Calculations on orthorhombic Cs3HI2 in No. 38 with r²SCAN+rVV10 yield an E_form of -1.25 eV atom⁻¹.